DFT results

Mo2VN3 (Cmc2_1, orthorhombic); MACE-MPA-0 (machine-learned potential); volume 9.7 Å³/atom